Relaxed structures from a DFT study of these cases:
- a Si dangling bond (backed by three Si, a model of the Pb1 centre) with Sb in place of the Si near the interface of Si4O5N2 on Si(001)
- a Si dangling bond (backed by three Si, a model of the Pb1 centre) near the interface of Si4O5N2 on Si(001)

They can include metastable forms and reference structures, such as a clean host or a free molecule. Learned potentials proposed many of the starting structures, and made any amorphous part.

A periodic cell (H5N22O54SbSi153, charge -2), relaxed in r2SCAN:
235
Lattice="11.5491 0 0 0 11.5491 0 -0.5436 -0.5228 28.8671" pbc="T T T"
O 11.032 7.288 0.134
O 3.296 11.318 0.337
O 0.399 11.378 0.293
Si 5.997 7.515 0.368
Si 10.304 11.428 0.506
Si 9.274 3.861 0.555
O 5.327 6.037 0.581
Si 4.938 11.233 0.636
Si 2.178 3.576 0.685
Sb 2.294 7.586 0.708
Si 5.176 3.303 0.825
Si 9.581 7.487 0.961
Si 1.838 11.346 1.143
Si 9.554 1.805 1.809
O 5.735 8.053 1.899
Si 5.466 5.253 2.041
Si 9.575 9.59 1.971
Si 5.479 1.46 2.12
Si 1.773 5.512 2.066
Si 1.843 1.827 2.239
Si 9.393 5.558 2.197
Si 5.53 9.635 2.29
Si 1.782 9.403 2.375
Si 7.579 1.727 3.258
Si 11.353 1.862 3.413
Si 11.383 5.535 3.44
Si 7.407 5.604 3.41
Si 7.624 9.675 3.395
Si 3.644 5.582 3.484
Si 11.328 9.481 3.539
Si 3.704 1.724 3.633
Si 3.666 9.534 3.705
Si 7.51 3.654 4.735
Si 7.51 7.617 4.698
Si 7.603 -0.052 4.827
Si 11.348 7.498 4.809
Si 11.369 11.46 4.805
Si 3.719 3.699 4.907
Si 11.379 3.693 4.879
Si 3.686 7.508 4.872
Si 3.656 11.428 5.032
Si 9.408 7.533 6.141
Si 9.488 -0.092 6.213
Si 1.761 3.681 6.234
Si 5.655 3.67 6.218
Si 9.415 3.69 6.178
Si 1.729 7.532 6.191
Si 5.641 7.555 6.172
Si 5.667 11.428 6.215
Si 1.688 -0.113 6.253
Si 5.649 5.627 7.547
Si 9.421 5.628 7.543
Si 1.711 9.474 7.535
Si 5.621 9.481 7.544
Si 9.448 9.481 7.512
Si 1.74 1.782 7.61
Si 5.636 1.765 7.594
Si 9.451 1.796 7.593
Si 1.744 5.625 7.576
Si 3.69 1.753 8.925
Si 3.699 5.634 8.914
Si 11.356 5.628 8.928
Si 3.652 9.494 8.87
Si 7.539 9.49 8.91
Si 11.36 9.49 8.907
Si 7.535 1.757 8.961
Si 11.376 1.781 8.959
Si 7.532 5.63 8.951
Si -0.173 -0.158 10.318
Si 3.663 -0.17 10.288
Si 7.526 -0.165 10.331
Si -0.17 3.695 10.302
Si 3.689 3.679 10.264
Si 7.518 3.684 10.286
Si -0.172 7.588 10.274
Si 3.663 7.595 10.258
Si 7.532 7.584 10.284
Si 9.438 3.644 11.621
Si 1.776 3.658 11.641
Si 5.596 3.689 11.638
Si 9.465 7.609 11.631
Si 5.584 7.66 11.614
Si 1.766 -0.17 11.689
Si 5.565 -0.164 11.669
Si 9.459 -0.156 11.69
Si 1.75 7.561 11.656
Si 9.482 5.615 12.846
Si 5.537 5.697 12.857
Si 5.561 1.757 13.021
Si 1.756 5.589 12.966
Si 1.748 1.755 13.064
Si 9.44 1.76 13.063
Si 1.802 9.463 13.081
Si 5.615 9.523 13.119
Si 9.451 9.494 13.084
Si 7.517 5.773 14.051
Si -0.212 5.439 14.257
Si 3.692 5.676 14.319
Si -0.185 1.71 14.448
Si 7.476 1.724 14.392
Si 3.674 1.811 14.446
Si -0.15 9.419 14.411
Si 3.709 9.459 14.535
Si 7.556 9.622 14.527
Si 7.323 3.857 15.297
Si -0.125 7.363 15.539
Si 7.527 7.545 15.599
Si -0.191 -0.235 15.821
Si 3.732 -0.102 15.828
Si -0.265 3.613 15.844
Si 3.607 3.808 15.756
Si 3.727 7.475 15.884
Si 7.617 -0.019 16.07
Si 9.062 3.854 16.756
Si 5.617 4.446 16.807
Si 9.484 7.081 16.781
Si 1.682 6.874 16.938
Si 1.742 0.173 17.037
Si 5.774 6.796 16.951
H 1.723 1.671 17.067
Si 1.699 4.371 17.076
Si 5.575 -0.047 17.325
N 9.283 5.424 17.419
Si 9.675 -0.043 17.488
O 8.298 2.761 17.801
O 1.369 7.839 18.243
O 5.355 10.107 18.231
O 6.031 3.951 18.359
N 9.77 7.626 18.426
N 5.643 1.338 18.451
O 6.274 6.976 18.512
O 9.476 10.229 18.475
O 10.231 1.108 18.558
Si 6.893 2.599 18.621
O 1.977 3.705 18.565
Si 9.691 5.998 18.954
Si 1.837 -0.063 19.372
Si 9.382 8.928 19.43
O 11.121 5.431 19.469
N 3.552 -0.112 19.637
O 3.409 8.659 19.591
Si 4.423 9.932 19.574
Si 1.798 8.364 19.702
Si 4.531 1.313 19.813
Si 7.126 7.056 19.891
N 1.036 1.479 19.968
Si 1.912 3.032 20.044
N 7.792 8.66 20.017
Si 10.859 1.312 20.058
O 7.39 2.323 20.128
N 8.468 5.91 20.123
N 1.175 9.981 20.062
N 3.473 2.517 20.589
O 1.341 7.091 20.692
O 7.55 -0.3 20.803
Si 0.423 5.692 20.835
O 10.364 9.017 20.774
O 5.412 9.7 20.832
O 10.604 -0.015 20.939
O 10.136 2.494 20.909
H 6.126 6.829 20.933
O 1.307 4.285 20.987
Si 7.019 9.741 21.082
Si 7.039 1.181 21.249
Si -0.106 10.179 21.199
N 5.359 1.153 21.367
Si 8.99 5.645 21.737
N 10.72 5.863 22.033
H 2.893 0.512 22.102
Si 3.867 1.606 22.096
O 8.602 4.152 22.23
Si 9.242 2.673 22.278
O 7.991 1.644 22.469
O 8.074 6.708 22.535
O 7.346 9.284 22.61
O 0.554 10.339 22.678
O 5.628 7.494 23.341
Si 7.229 7.827 23.331
O 10.165 2.462 23.574
O 3.924 2.05 23.662
H 1.144 4.671 23.744
Si 10.924 6.182 23.726
O 10.802 7.783 24.014
H 7.184 4.341 24.229
Si 1.006 10.873 24.175
N 0.828 5.465 24.286
O 3.211 8.126 24.342
O 2.508 -0.073 24.382
O 9.617 5.583 24.487
O 0.037 0.542 24.583
Si 4.69 7.522 24.667
Si 3.566 1.04 24.939
Si 10.484 1.658 24.942
N 7.822 7.744 24.923
N 7.102 4.913 25.056
O 4.555 5.983 25.217
N 0.869 9.486 25.156
Si 10.883 8.755 25.324
O 4.905 0.278 25.423
Si 8.334 6.076 25.382
O 9.779 9.928 25.415
O 9.2 0.922 25.594
Si 2.185 8.491 25.569
N 5.367 8.596 25.833
Si 1.306 5.532 25.95
O 11.047 2.745 25.975
Si 5.699 5.103 26.012
Si 7.056 8.826 26.046
N 7.255 10.562 26.009
O 3 1.941 26.154
O 1.773 7.057 26.188
Si 8.883 11.015 26.245
O 2.438 4.451 26.358
Si 5.922 -0.075 26.663
N 5.068 3.669 26.746
O 10.83 7.87 26.659
O 2.956 9.312 26.715
Si 3.376 3.298 27.016
N -0.047 5.23 26.969
N 8.789 6.137 27.012
O 6.284 6.085 27.144
Si 4.469 9.071 27.211
O 6.479 1.315 27.294
Si -0.411 3.596 27.345
Si 10.397 6.483 27.402
O 7.518 8.432 27.536
O 9.227 11.023 27.832
Si 6.049 2.775 27.914
N 5.088 10.546 27.881
Si 7.492 6.85 28.098
O 0.703 2.85 28.229
O 9.837 3.523 28.259
O 4.429 7.918 28.328
O 7.388 3.483 28.485
N 3.168 3.031 28.733

A periodic cell (H5N22O54SbSi153, charge +1, net moment 1 μB), relaxed in r2SCAN:
235
Lattice="11.5491 0 0 0 11.5491 0 -0.5436 -0.5228 28.8671" pbc="T T T"
O 10.856 7.264 0.137
O 0.405 11.351 0.329
O 3.309 11.328 0.355
Si 10.306 11.417 0.498
Si 9.289 3.839 0.556
O 5.197 6.024 0.61
Si 4.646 7.543 0.648
Sb 2.111 7.633 0.629
Si 4.957 11.26 0.621
Si 2.192 3.562 0.667
Si 5.188 3.277 0.815
Si 9.425 7.435 0.99
Si 1.851 11.368 1.147
Si 9.56 1.789 1.814
O 5.571 8.07 1.881
Si 5.489 5.22 2.049
Si 9.55 9.568 1.957
Si 5.493 1.461 2.144
Si 1.82 5.505 2.072
Si 9.384 5.509 2.227
Si 1.841 1.842 2.259
Si 5.548 9.669 2.305
Si 1.835 9.444 2.42
Si 7.591 1.718 3.271
Si 11.35 1.86 3.417
Si 7.405 5.588 3.43
Si 11.407 5.553 3.431
Si 7.63 9.654 3.403
Si 3.671 5.552 3.52
Si 11.336 9.454 3.513
Si 3.708 1.722 3.64
Si 3.704 9.562 3.758
Si 7.507 7.603 4.71
Si 7.592 -0.067 4.832
Si 7.505 3.641 4.752
Si 11.364 7.494 4.818
Si 11.364 11.444 4.792
Si 3.714 3.681 4.934
Si 11.38 3.702 4.872
Si 3.709 7.503 4.888
Si 3.652 11.444 5.069
Si 9.413 7.531 6.141
Si 9.482 -0.105 6.206
Si 1.753 3.68 6.241
Si 5.656 3.663 6.233
Si 9.421 3.695 6.177
Si 1.742 7.532 6.191
Si 5.652 7.552 6.191
Si 5.669 11.426 6.235
Si 1.669 11.434 6.259
Si 9.426 5.628 7.546
Si 1.717 9.472 7.542
Si 9.451 9.475 7.516
Si 1.73 1.779 7.62
Si 5.635 1.762 7.611
Si 9.463 1.791 7.585
Si 1.75 5.625 7.583
Si 5.653 5.622 7.56
Si 5.625 9.478 7.559
Si 3.685 1.751 8.929
Si 3.703 5.632 8.921
Si 11.36 5.632 8.93
Si 3.657 9.493 8.876
Si 7.545 9.488 8.916
Si 11.362 9.484 8.908
Si 7.546 1.757 8.956
Si 11.372 1.778 8.967
Si 7.54 5.631 8.954
Si -0.166 -0.163 10.315
Si 3.666 -0.17 10.289
Si 7.532 -0.162 10.326
Si -0.167 3.697 10.298
Si 3.688 3.677 10.264
Si 7.528 3.683 10.28
Si -0.166 7.585 10.275
Si 3.666 7.594 10.258
Si 7.537 7.581 10.284
Si 9.444 3.645 11.621
Si 1.776 3.66 11.641
Si 5.603 3.686 11.633
Si 9.469 7.608 11.632
Si 5.589 7.661 11.615
Si 1.769 -0.172 11.692
Si 5.571 -0.161 11.667
Si 9.464 -0.156 11.685
Si 1.753 7.562 11.659
Si 9.487 5.615 12.842
Si 5.539 5.695 12.85
Si 5.568 1.76 13.019
Si 1.76 5.589 12.963
Si 1.752 1.755 13.061
Si 9.45 1.759 13.056
Si 1.81 9.463 13.084
Si 5.62 9.524 13.114
Si 9.455 9.495 13.078
Si 7.521 5.775 14.046
Si -0.209 5.438 14.254
Si 3.696 5.675 14.315
Si -0.179 1.708 14.445
Si 7.487 1.724 14.385
Si 3.677 1.813 14.441
Si -0.148 9.421 14.405
Si 3.718 9.462 14.533
Si 7.561 9.627 14.519
Si 7.329 3.858 15.286
Si -0.12 7.364 15.529
Si 7.532 7.551 15.59
Si 3.614 3.808 15.749
Si -0.179 -0.236 15.814
Si 3.738 -0.098 15.822
Si -0.258 3.613 15.837
Si 3.736 7.476 15.877
Si 7.625 -0.013 16.062
Si 9.068 3.856 16.753
Si 5.627 4.447 16.803
Si 9.49 7.083 16.778
Si 5.782 6.801 16.949
Si 1.685 6.881 16.936
Si 1.751 0.174 17.035
H 1.729 1.673 17.04
Si 1.707 4.371 17.074
Si 5.582 -0.039 17.321
N 9.288 5.427 17.408
Si 9.687 -0.04 17.487
O 8.305 2.758 17.782
O 1.366 7.849 18.23
O 5.362 10.109 18.209
O 6.046 3.955 18.347
N 5.653 1.344 18.438
N 9.774 7.63 18.415
O 10.244 1.115 18.543
O 6.283 6.977 18.504
O 9.478 10.229 18.462
Si 6.904 2.599 18.616
O 1.986 3.704 18.554
Si 9.699 6.002 18.948
Si 1.846 -0.058 19.372
Si 9.388 8.931 19.426
O 11.132 5.435 19.452
N 3.562 -0.107 19.619
O 3.415 8.662 19.56
Si 4.427 9.934 19.555
Si 1.806 8.371 19.692
Si 4.542 1.317 19.804
Si 7.133 7.059 19.886
Si 10.87 1.317 20.049
N 1.047 1.482 19.958
Si 1.924 3.034 20.037
N 7.799 8.661 20.012
O 7.405 2.322 20.119
N 8.478 5.916 20.118
N 1.186 9.986 20.06
N 3.485 2.522 20.579
O 1.353 7.096 20.677
O 7.559 -0.301 20.799
Si 0.441 5.696 20.815
O 10.372 9.019 20.766
O 5.413 9.7 20.813
O 10.609 -0.011 20.926
O 10.147 2.499 20.898
H 6.135 6.831 20.931
O 1.32 4.289 20.974
Si 7.017 9.745 21.066
Si 7.051 1.182 21.243
Si -0.101 10.185 21.19
N 5.37 1.155 21.357
Si 9.004 5.64 21.726
N 10.739 5.868 22.02
H 2.901 0.521 22.096
Si 3.88 1.612 22.084
O 8.616 4.152 22.224
Si 9.253 2.672 22.266
O 8.004 1.643 22.464
O 8.085 6.691 22.55
O 7.32 9.276 22.6
O 0.548 10.346 22.68
Si 7.222 7.82 23.307
O 5.632 7.44 23.358
O 10.181 2.459 23.564
O 3.941 2.051 23.656
H 1.193 4.666 23.739
Si 10.953 6.16 23.707
O 10.815 7.746 24.066
Si 1.016 10.88 24.165
H 7.045 4.39 24.299
N 0.847 5.441 24.292
O 3.221 8.116 24.344
O 2.526 -0.081 24.38
O 9.635 5.539 24.446
O 0.062 0.551 24.607
Si 4.701 7.529 24.679
Si 3.582 1.038 24.919
Si 10.501 1.667 24.932
N 7.83 7.752 24.908
N 7.085 4.953 25.137
N 0.881 9.489 25.152
Si 8.364 6.083 25.294
Si 10.906 8.754 25.341
O 4.924 0.282 25.421
O 4.58 6.043 25.364
O 9.789 9.916 25.424
O 9.222 0.929 25.601
Si 2.192 8.494 25.56
N 5.381 8.639 25.808
Si 1.327 5.532 25.945
O 11.039 2.768 25.975
Si 7.066 8.841 26.021
N 7.281 10.564 26.027
O 3.024 1.938 26.146
Si 5.712 5.146 26.14
O 1.785 7.059 26.193
Si 8.911 11.022 26.236
O 2.454 4.458 26.393
Si 5.943 -0.065 26.65
O 10.856 7.907 26.714
O 2.957 9.317 26.716
N 5.081 3.677 26.785
N 8.84 6.139 26.923
Si 3.39 3.284 27.008
N -0.021 5.245 26.992
Si 4.481 9.106 27.176
O 6.505 1.314 27.298
Si -0.406 3.607 27.341
O 6.272 6.03 27.393
Si 10.426 6.497 27.397
O 7.457 8.381 27.538
O 9.247 11.014 27.832
Si 6.069 2.763 27.916
Si 7.601 6.79 27.923
N 5.098 10.562 27.879
O 0.698 2.845 28.234
O 9.854 3.567 28.283
O 4.52 7.915 28.254
O 7.401 3.469 28.504
N 3.179 2.994 28.735

A periodic cell (H5N22O54SbSi153, charge +1, net moment 1 μB), relaxed in r2SCAN:
235
Lattice="11.5491 0 0 0 11.5491 0 -0.5436 -0.5228 28.8671" pbc="T T T"
Si 5.897 7.414 0.167
O 11.13 7.354 0.153
O 3.312 11.287 0.346
O 0.408 11.361 0.276
Si 9.294 3.865 0.542
Si 10.316 11.456 0.49
O 5.154 6.053 0.596
Sb 1.891 7.547 0.618
Si 4.96 11.249 0.627
Si 2.171 3.532 0.674
Si 5.166 3.292 0.84
Si 9.634 7.528 1.048
Si 1.845 11.346 1.121
O 6.016 8.081 1.656
Si 9.563 1.814 1.802
Si 5.447 5.25 2.048
Si 9.588 9.645 1.998
Si 5.488 1.455 2.125
Si 1.764 5.446 2.095
Si 1.839 1.805 2.243
Si 9.41 5.546 2.196
Si 5.628 9.595 2.193
Si 1.761 9.417 2.377
Si 7.587 1.724 3.256
Si 11.351 1.853 3.414
Si 7.404 5.62 3.392
Si 7.634 9.668 3.421
Si 11.379 5.538 3.484
Si 3.653 5.555 3.519
Si 3.705 1.687 3.623
Si 3.744 9.425 3.611
Si 11.332 9.468 3.578
Si 7.508 3.657 4.718
Si 7.512 7.609 4.708
Si 11.37 -0.087 4.815
Si 7.603 -0.05 4.832
Si 11.35 7.49 4.843
Si 3.699 3.651 4.907
Si 11.369 3.672 4.889
Si 3.695 7.477 4.893
Si 3.663 11.343 4.956
Si 9.484 -0.106 6.217
Si 1.753 3.663 6.241
Si 5.65 3.665 6.201
Si 9.404 3.686 6.179
Si 1.734 7.517 6.205
Si 5.651 7.541 6.187
Si 9.401 7.521 6.16
Si 1.712 11.4 6.226
Si 5.653 11.393 6.192
Si 1.713 9.462 7.541
Si 9.444 9.472 7.523
Si 1.749 1.749 7.598
Si 5.617 1.745 7.567
Si 9.453 1.785 7.592
Si 1.748 5.607 7.587
Si 5.649 5.61 7.553
Si 9.419 5.614 7.555
Si 5.621 9.468 7.551
Si 3.689 1.742 8.921
Si 7.522 1.738 8.939
Si 3.702 5.62 8.921
Si 11.357 5.615 8.934
Si 3.653 9.484 8.874
Si 7.536 9.477 8.917
Si 11.36 9.474 8.909
Si -0.167 1.76 8.95
Si 7.53 5.615 8.956
Si -0.173 -0.172 10.315
Si 3.662 -0.179 10.285
Si 7.518 -0.172 10.326
Si -0.166 3.675 10.293
Si 3.688 3.664 10.265
Si 7.514 3.662 10.275
Si -0.172 7.574 10.276
Si 3.662 7.585 10.258
Si 7.529 7.569 10.285
Si 1.774 3.647 11.641
Si 9.437 3.625 11.611
Si 5.597 3.673 11.637
Si 5.582 7.649 11.617
Si 9.462 7.595 11.631
Si 1.765 -0.18 11.689
Si 5.562 -0.172 11.67
Si 9.454 -0.165 11.683
Si 1.749 7.549 11.658
Si 9.478 5.598 12.838
Si 5.535 5.684 12.854
Si 5.56 1.747 13.024
Si 1.754 5.577 12.966
Si 1.745 1.745 13.065
Si 9.44 1.749 13.059
Si 1.802 9.453 13.083
Si 5.612 9.513 13.118
Si 9.446 9.484 13.077
Si 7.515 5.762 14.045
Si -0.219 5.427 14.25
Si 3.69 5.663 14.314
Si -0.187 1.7 14.444
Si 7.477 1.714 14.387
Si 3.671 1.803 14.445
Si -0.155 9.411 14.401
Si 3.709 9.451 14.534
Si 7.553 9.616 14.52
Si 7.322 3.848 15.292
Si -0.132 7.354 15.53
Si 7.524 7.538 15.593
Si -0.189 -0.246 15.814
Si 3.732 -0.109 15.826
Si -0.271 3.604 15.84
Si 3.605 3.799 15.754
Si 3.726 7.465 15.877
Si 7.615 -0.024 16.065
Si 9.059 3.848 16.756
Si 5.616 4.437 16.805
Si 9.479 7.075 16.779
Si 5.77 6.791 16.949
Si 1.676 6.87 16.932
Si 1.742 0.171 17.03
H 1.725 1.67 17.041
Si 1.694 4.365 17.07
Si 5.574 -0.051 17.326
N 9.274 5.419 17.418
Si 9.674 -0.049 17.48
O 8.296 2.751 17.792
O 1.361 7.83 18.237
O 5.352 10.103 18.228
N 5.644 1.335 18.446
O 6.033 3.948 18.354
N 9.759 7.625 18.421
O 10.235 1.109 18.536
O 6.262 6.973 18.512
O 9.464 10.228 18.469
Si 6.893 2.594 18.619
O 1.967 3.711 18.56
Si 9.681 5.998 18.952
Si 1.834 -0.059 19.365
Si 9.374 8.929 19.426
O 11.109 5.428 19.471
N 3.548 -0.111 19.634
O 3.4 8.658 19.583
Si 4.414 9.931 19.569
Si 1.79 8.365 19.694
Si 4.529 1.313 19.805
Si 7.115 7.06 19.887
Si 10.856 1.318 20.039
N 1.034 1.482 19.959
Si 1.909 3.034 20.036
N 7.785 8.659 20.021
O 7.391 2.321 20.127
N 8.46 5.918 20.128
N 1.168 9.984 20.051
N 3.473 2.524 20.578
O 1.33 7.096 20.691
O 7.545 -0.304 20.814
Si 0.425 5.692 20.823
O 10.354 9.021 20.773
O 5.399 9.696 20.832
O 10.592 -0.006 20.924
O 10.13 2.502 20.89
H 6.13 6.835 20.947
O 1.306 4.287 20.987
Si 7.005 9.742 21.074
Si 7.035 1.181 21.247
Si -0.116 10.19 21.177
N 5.354 1.156 21.364
Si 8.987 5.636 21.728
N 10.718 5.858 22.036
H 2.882 0.537 22.108
Si 3.865 1.623 22.081
O 8.601 4.153 22.244
Si 9.238 2.671 22.256
O 7.991 1.643 22.469
O 8.094 6.681 22.591
O 7.317 9.272 22.613
O 0.542 10.362 22.666
Si 7.232 7.821 23.322
O 5.643 7.432 23.384
O 10.173 2.469 23.553
O 3.93 2.071 23.655
H 1.2 4.713 23.712
Si 10.933 6.175 23.712
O 10.787 7.769 24.039
Si 1.012 10.899 24.144
N 0.838 5.464 24.286
O 3.224 8.127 24.34
O 2.517 -0.064 24.382
H 7.119 4.347 24.47
O 9.645 5.573 24.532
O 0.053 0.561 24.599
Si 4.7 7.548 24.686
Si 3.573 1.058 24.915
Si 10.5 1.684 24.918
N 7.831 7.774 24.939
N 0.87 9.502 25.126
N 7.097 4.997 25.245
Si 10.892 8.783 25.304
O 4.912 0.298 25.421
O 4.566 6.064 25.388
Si 8.373 6.134 25.364
O 9.777 9.943 25.415
Si 2.18 8.514 25.542
O 9.223 0.96 25.608
N 5.38 8.64 25.832
O 11.056 2.791 25.948
Si 1.335 5.549 25.93
Si 7.062 8.88 26.03
N 7.27 10.598 26.014
O 3.026 1.957 26.149
Si 5.678 5.162 26.163
O 1.776 7.081 26.187
Si 8.903 11.051 26.233
O 2.453 4.473 26.385
Si 5.927 -0.046 26.652
O 10.85 7.924 26.679
O 2.939 9.357 26.685
N 5.068 3.709 26.818
Si 3.371 3.297 27.025
N -0.014 5.258 26.983
N 8.834 6.19 27.018
Si 4.446 9.124 27.175
O 6.479 1.335 27.308
Si -0.408 3.61 27.325
Si 10.457 6.521 27.376
O 6.206 6.132 27.47
O 7.484 8.457 27.551
O 9.228 11.026 27.828
Si 6.054 2.777 27.95
N 5.094 10.561 27.873
Si 7.671 6.91 28.072
O 0.681 2.849 28.229
O 9.83 3.585 28.232
O 4.361 7.905 28.25
O 7.385 3.509 28.51
N 3.16 3.006 28.74

A periodic cell (H5N22O54SbSi153, charge +2), relaxed in r2SCAN:
235
Lattice="11.5491 0 0 0 11.5491 0 -0.5436 -0.5228 28.8671" pbc="T T T"
O 10.856 7.264 0.137
O 0.403 11.351 0.343
O 3.31 11.331 0.37
Si 10.304 11.419 0.495
Si 9.287 3.842 0.552
O 5.197 6.022 0.615
Si 4.649 7.542 0.647
Sb 2.11 7.63 0.623
Si 4.96 11.265 0.617
Si 2.192 3.558 0.662
Si 5.187 3.275 0.808
Si 9.423 7.434 0.983
Si 1.851 11.367 1.152
Si 9.558 1.791 1.819
O 5.575 8.072 1.881
Si 9.546 9.566 1.959
Si 5.497 1.464 2.15
Si 5.49 5.218 2.051
Si 1.82 5.504 2.078
Si 9.385 5.51 2.228
Si 1.838 1.845 2.27
Si 5.549 9.667 2.31
Si 1.834 9.432 2.424
Si 7.592 1.718 3.275
Si 11.347 1.861 3.42
Si 7.407 5.585 3.431
Si 11.407 5.551 3.431
Si 7.63 9.655 3.408
Si 3.671 5.547 3.52
Si 11.333 9.458 3.512
Si 3.709 1.721 3.641
Si 3.701 9.56 3.76
Si 7.508 7.603 4.712
Si 7.592 -0.067 4.837
Si 7.506 3.642 4.757
Si 11.366 7.495 4.819
Si 11.364 11.442 4.798
Si 3.712 3.68 4.941
Si 11.378 3.703 4.878
Si 3.709 7.499 4.891
Si 3.654 11.439 5.074
Si 9.413 7.532 6.14
Si 9.48 -0.104 6.21
Si 1.752 3.679 6.244
Si 5.656 3.662 6.235
Si 9.421 3.696 6.18
Si 1.742 7.532 6.192
Si 5.652 7.551 6.192
Si 5.67 11.427 6.239
Si 1.669 -0.114 6.262
Si 9.428 5.629 7.546
Si 1.721 9.47 7.545
Si 9.452 9.475 7.517
Si 1.731 1.779 7.624
Si 5.634 1.764 7.615
Si 9.463 1.793 7.588
Si 1.75 5.624 7.585
Si 5.65 5.622 7.561
Si 5.626 9.477 7.561
Si 3.684 1.751 8.932
Si 3.703 5.634 8.921
Si 11.359 5.634 8.93
Si 3.66 9.494 8.879
Si 7.545 9.488 8.916
Si 11.362 9.485 8.907
Si 7.546 1.758 8.957
Si 11.371 1.778 8.968
Si 7.54 5.633 8.951
Si -0.163 -0.163 10.313
Si 3.667 -0.169 10.291
Si 7.532 -0.161 10.324
Si -0.166 3.698 10.295
Si 3.686 3.68 10.264
Si 7.527 3.686 10.277
Si -0.164 7.585 10.273
Si 3.667 7.593 10.259
Si 7.537 7.58 10.281
Si 9.444 3.645 11.617
Si 1.774 3.662 11.642
Si 5.603 3.688 11.631
Si 9.469 7.61 11.629
Si 5.591 7.661 11.616
Si 1.767 -0.171 11.693
Si 5.574 -0.161 11.668
Si 9.465 -0.157 11.681
Si 1.753 7.565 11.659
Si 9.488 5.616 12.836
Si 5.535 5.695 12.848
Si 5.568 1.763 13.016
Si 9.452 1.758 13.049
Si 1.761 5.593 12.96
Si 1.753 1.756 13.058
Si 1.811 9.463 13.084
Si 5.62 9.524 13.112
Si 9.456 9.496 13.073
Si 7.523 5.775 14.045
Si -0.209 5.44 14.253
Si 3.694 5.677 14.317
Si -0.18 1.707 14.445
Si 7.49 1.722 14.384
Si 3.676 1.813 14.442
Si -0.15 9.423 14.406
Si 3.718 9.464 14.534
Si 7.563 9.628 14.517
Si 7.326 3.857 15.28
Si -0.117 7.364 15.526
Si 7.532 7.552 15.585
Si 3.614 3.808 15.746
Si -0.176 -0.235 15.812
Si 3.738 -0.098 15.822
Si -0.254 3.614 15.831
Si 3.737 7.479 15.877
Si 7.625 -0.014 16.059
Si 9.066 3.855 16.755
Si 5.627 4.448 16.804
Si 9.49 7.081 16.78
Si 1.685 6.884 16.94
Si 1.751 0.174 17.039
H 1.726 1.673 17.033
Si 5.783 6.804 16.951
Si 1.709 4.372 17.078
Si 5.582 -0.039 17.325
N 9.289 5.425 17.404
Si 9.691 -0.04 17.492
O 8.303 2.757 17.776
O 1.363 7.853 18.227
O 5.362 10.107 18.205
O 6.049 3.955 18.343
N 5.652 1.345 18.436
N 9.773 7.629 18.412
O 10.245 1.116 18.541
O 6.288 6.976 18.5
O 9.478 10.225 18.456
Si 6.904 2.598 18.617
O 1.988 3.699 18.551
Si 9.699 6.001 18.95
Si 1.847 -0.058 19.378
O 11.133 5.435 19.447
Si 9.388 8.93 19.427
N 3.564 -0.107 19.615
O 3.415 8.661 19.553
Si 4.428 9.933 19.554
Si 1.807 8.372 19.693
Si 4.542 1.317 19.806
Si 7.133 7.059 19.889
N 1.048 1.481 19.956
Si 1.925 3.033 20.038
N 7.799 8.66 20.011
Si 10.87 1.317 20.051
O 7.408 2.32 20.117
N 8.477 5.915 20.116
N 1.187 9.987 20.061
N 3.486 2.521 20.578
O 1.353 7.094 20.672
O 7.56 -0.302 20.795
Si 0.441 5.696 20.813
O 10.374 9.017 20.762
O 5.414 9.699 20.81
O 10.608 -0.013 20.922
O 10.148 2.5 20.897
H 6.131 6.83 20.928
O 1.32 4.289 20.97
Si 7.018 9.745 21.066
Si 7.053 1.181 21.244
Si -0.101 10.184 21.191
N 5.371 1.155 21.355
Si 9.004 5.639 21.727
N 10.739 5.868 22.017
H 2.903 0.521 22.096
Si 3.882 1.612 22.085
O 8.615 4.151 22.223
Si 9.254 2.672 22.267
O 8.006 1.642 22.463
O 8.085 6.692 22.548
O 7.32 9.276 22.6
O 0.546 10.345 22.68
Si 7.222 7.821 23.306
O 5.631 7.44 23.358
O 10.184 2.459 23.563
O 3.943 2.05 23.657
H 1.205 4.676 23.736
Si 10.953 6.161 23.705
O 10.812 7.746 24.065
Si 1.016 10.879 24.165
H 7.041 4.391 24.297
N 0.847 5.442 24.292
O 3.22 8.118 24.347
O 2.526 -0.084 24.38
O 9.636 5.539 24.445
O 0.062 0.55 24.609
Si 4.699 7.53 24.677
Si 3.581 1.035 24.917
Si 10.502 1.667 24.929
N 7.83 7.751 24.908
N 7.084 4.952 25.137
N 0.88 9.489 25.154
Si 8.364 6.082 25.291
Si 10.905 8.753 25.339
O 4.923 0.28 25.424
O 4.578 6.044 25.364
O 9.788 9.916 25.425
O 9.222 0.931 25.602
Si 2.191 8.495 25.562
N 5.382 8.64 25.809
Si 1.327 5.534 25.944
O 11.04 2.767 25.975
Si 7.067 8.84 26.02
N 7.282 10.563 26.03
O 3.023 1.934 26.146
Si 5.711 5.148 26.137
O 1.787 7.06 26.2
Si 8.912 11.024 26.233
O 2.452 4.458 26.397
Si 5.945 -0.065 26.647
O 10.855 7.907 26.714
O 2.955 9.317 26.722
N 5.079 3.677 26.785
N 8.838 6.136 26.922
Si 3.389 3.281 27.001
N -0.021 5.246 26.994
Si 4.48 9.106 27.174
O 6.508 1.313 27.3
Si -0.408 3.608 27.337
O 6.268 6.027 27.396
Si 10.424 6.497 27.393
O 7.456 8.38 27.539
O 9.249 11.016 27.832
Si 6.069 2.762 27.909
Si 7.599 6.789 27.917
N 5.097 10.563 27.881
O 0.691 2.844 28.239
O 9.852 3.567 28.283
O 4.521 7.919 28.258
O 7.395 3.47 28.511
N 3.177 2.99 28.734
